| Crystal | Symmetry | Method | Cell volume per atom [Å³ per atom] |
|---|---|---|---|
| Ba₄InN | #63 | r²SCAN+rVV10 | 38.1 |
| MgHfCuIn | #99 | r²SCAN | 18.8 |
| Hf3Nb2Ge3 | P63/mcm | r²SCAN | 18.1 |
| PrPdSb | #194 | r²SCAN | 24.9 |
| ZrInSn2 | P4/mmm | r²SCAN | 23.7 |
| NaLuSe2 | R-3m | r²SCAN+rVV10 | 24.1 |
| Zr2Pd9In | P4/mmm | r²SCAN | 16.0 |
| Mg₆AlBi | #38 | r²SCAN | 22.6 |
| Cu₂CoF₆ | #12 | r²SCAN+U | 12.1 |
| Ti₂RuCu | #123 | r²SCAN | 14.3 |
| Ra2Cu3O4Br2 | I4/mmm | r²SCAN | 22.1 |
| BaAg₂GeAs | #107 | r²SCAN | 23.2 |